tetragonal FeCoPt (I4mm)
functional: MS0
net magnetic moment μ: 1.7 Bohr magnetons per atom